Os₃Pd₄ (space group C2/m, #12) by BEEF-vdW -> formation energy 0.21 eV per atom
Mg₂YAsO₆ (space group R3, #146) by r2SCAN meta-GGA -> formation energy -2.68 eV per atom
Sc₄TiMnNi₆ (space group P-3m1, #164) by r2SCAN meta-GGA -> formation energy -0.43 eV per atom
CaPb₂Br₆ (space group R-3m, #166) by rVV10 -> formation energy -1.56 eV per atom
Rb6O2ClBr (space group Cmmm) by LAK (remark: doubtful: it includes the strain energy of another functional's geometry) -> formation energy -1.55 eV per atom
BiTaO₄ (space group C2/m, #12) by rev-vdW-DF2 -> formation energy -2.08 eV per atom
Cd₂HgSeTe₂ (space group Imm2, #44) by r2SCAN meta-GGA -> formation energy -0.33 eV per atom
Co₄Ta₂Si₃Ge (space group Amm2, #38) by OFR2 (remark: doubtful: it includes the strain energy of another functional's geometry) -> formation energy -0.37 eV per atom
Y₃Mn₄Ge₄ (space group Immm, #71) by r2SCAN meta-GGA -> formation energy -0.63 eV per atom
Ag2SnP2 (space group P-3m1) by MS-B86bl (remark: doubtful: it includes the strain energy of another functional's geometry) -> formation energy 0.19 eV per atom
PbGeSi (space group P-3m1, #164) by GGA-PBEsol -> formation energy 0.18 eV per atom
Mg2SeTe (space group Cm), Cm order by MACE-MPA-0 (machine-learned potential) -> formation energy -1.07 eV per atom
Cu₆InSn (space group P-6m2, #187) by SevenNet-l3i5 (machine-learned potential) -> formation energy 0.00 eV per atom
ZrPt₅Cu₂ (space group I4/mmm, #139) by HSE06 hybrid DFT -> formation energy -0.71 eV per atom
Ni₃Cd (space group I4/mmm, #139) by GGA-PBEsol -> formation energy 0.13 eV per atom
Cu₂HgGeSe₂Te₂ (space group Amm2, #38) by r2SCAN meta-GGA -> formation energy -0.21 eV per atom
Zr2Ta3Cr (space group R-3m) by PET-OMat-S (machine-learned potential) -> formation energy 0.02 eV per atom
PtMn (space group P4/mmm) by MS2 (remark: doubtful: the run may have ended in a false, metastable or unconverged electronic or spin state) -> formation energy -0.58 eV per atom
NbIrGa₅ (space group P4/mmm, #123) by GGA-PBEsol -> formation energy -0.29 eV per atom
Ba2ZrTiO6 (space group P4/mmm) by r2SCAN meta-GGA -> formation energy -3.54 eV per atom
AgAl₃P₂Se₂ (space group P-4m2, #115) by GGA-PBEsol -> formation energy -0.56 eV per atom
Au₂CO₃ (space group P2₁/m, #11) by rev-vdW-DF2 -> formation energy -0.55 eV per atom
ordered BaCl₁.₅Br₀.₅ (space group P-3m1, #164) by GGA-PBEsol -> formation energy -2.50 eV per atom
NbSn₂S₄Se₂ (space group P3m1, #156) by r2SCAN+D3(BJ) -> formation energy -0.49 eV per atom